r²SCAN predicts that an isolated 1.85 nm thick (111) slab of TiAl in P4/mmm (slab of 8 atomic layers, Miller indices based on the 4-atom cell) (remark: a lower magnetic state may have been missed; magnetic here, unlike the bulk, perhaps spuriously; functionals differ widely on its moments) has a highest atom-resolved magnetic moment of 1.13 Bohr magnetons, an algebraically smallest magnetic moment on any atom (largest moment defined as positive) of -0.70 Bohr magnetons and a Σμ_i over all atoms in the 16-atom cell of 1.82 Bohr magnetons. r²SCAN predicts that a freestanding NW (wire axis ∥ [100], D = 0.47 nm) of Os2Al3 in I4/mmm (4-atom Al2Os2 repeat unit) (remark: the relaxation wasn't fully converged; magnetic here, unlike the bulk, perhaps spuriously) has a highest atom-resolved magnetic moment of 0.72 Bohr magnetons, an algebraically smallest magnetic moment on any atom (largest moment defined as positive) of -0.02 Bohr magnetons and a Σμ_i over all atoms in the 4-atom cell of 1.40 Bohr magnetons. RPBE on rescaled r2SCAN geometries predicts that an isolated 0.22 nm thick (110) slab of Ru2Al3 in I4/mmm (number of atomic layers N = 1) has a highest atom-resolved magnetic moment of 0.99 Bohr magnetons, an algebraically smallest magnetic moment on any atom (largest moment defined as positive) of -0.99 Bohr magnetons and a Σμ_i over all atoms in the 5-atom cell of 0.00 Bohr magnetons. RPBE on rescaled r2SCAN geometries gives a free-standing 2.85 nm thick (001) film of TaP in I41md (20 atomic layers, unlike faces with the top one Ta-terminated) (remark: functionals differ widely on its moments) a highest atom-resolved magnetic moment of 0.48 Bohr magnetons, an algebraically smallest magnetic moment on any atom (largest moment defined as positive) of -0.02 Bohr magnetons and a Σμ_i over all atoms in the 20-atom cell of 0.48 Bohr magnetons. RPBE on rescaled r2SCAN geometries predicts that an isolated 0.21 nm thick (100) slab of Mo2N in I41/amd (number of atomic layers N = 1) has a highest atom-resolved magnetic moment of 1.86 Bohr magnetons, an algebraically smallest magnetic moment on any atom (largest moment defined as positive) of -1.86 Bohr magnetons and a Σμ_i over all atoms in the 6-atom cell of 0.00 Bohr magnetons. r²SCAN predicts that (111) cleavage through a layer of substitutional In on Rh sites in Rh in Fm-3m (4.0 In atoms/nm² (1 per 4 primitive surface cells), charge-neutral supercell, cleaved between atomic layers 2.19 Å apart) (remark: r2SCAN probably overstates the clean faces' magnetism) has a maximum local magnetic moment at a rigid opening of 2.2 Å of 0.41 Bohr magnetons and a max. atomic magnetic moment (rigid cleavage, fully separated) of 0.41 Bohr magnetons. r²SCAN predicts that cleavage on the (101) plane of TaAl3 in I4/mmm (D022 structure, cut between atomic planes 0.87 Å apart, with Al outermost on both sides) (remark: r2SCAN probably overstates the clean faces' magnetism) has a maximum local magnetic moment at a rigid opening of 3.6 Å of 0.10 Bohr magnetons and a max. atomic magnetic moment (rigid cleavage, fully separated) of 0.11 Bohr magnetons. r²SCAN predicts that (111) cleavage through a layer of substitutional La on Ir sites in Ir in Fm-3m (3.91 La atoms/nm² (1 per 4 primitive surface cells), charge-neutral supercell, cleaved between atomic layers 2.22 Å apart) (remark: r2SCAN probably overstates the clean faces' magnetism) has a max. atomic magnetic moment (rigid cleavage, fully separated) of 0.33 Bohr magnetons. r²SCAN gives brittle cleavage parallel to the (10-10) crystallographic plane of HfB2 in P6/mmm (AlB2 structure, interlayer spacing of 0.91 Å at the cleavage plane before separation, one face Hf-terminated and the other B-terminated) (remark: r2SCAN probably overstates the clean faces' magnetism) a max. atomic magnetic moment (rigid cleavage, fully separated) of 0.37 Bohr magnetons. PBEsol on rescaled r2SCAN geometries gives a freestanding NW (wire axis ∥ [110], D = 0.78 nm) of TaN in Fm-3m (14-atom Ta7N7 repeat unit) a highest atom-resolved magnetic moment of 0.34 Bohr magnetons, an algebraically smallest magnetic moment on any atom (largest moment defined as positive) of -0.01 Bohr magnetons and a Σμ_i over all atoms in the 14-atom cell of 0.53 Bohr magnetons.